DFT results

compound, symmetry, functional, calculated band gap [eV]
CNH6F, "R3m, No. 160", HSE06+D3, 8.0